{"compound": "Ta2Ni3Pt3", "space_group": "P2_1/m", "method": "r2SCAN, from the Fermi surface", "⟨ωp⟩ [eV]": 2.55}
{"compound": "PdTe", "space_group": "R-3m", "method": "r2SCAN, from the Fermi surface", "⟨ωp⟩ [eV]": 6.48}
{"compound": "TiPtGa", "space_group": "P6_3/mmc", "method": "r2SCAN+rVV10, from the Fermi surface", "⟨ωp⟩ [eV]": 3.55}
{"compound": "Ac2BiPo", "space_group": "P4/mmm", "method": "r2SCAN, from the Fermi surface", "⟨ωp⟩ [eV]": 3.71}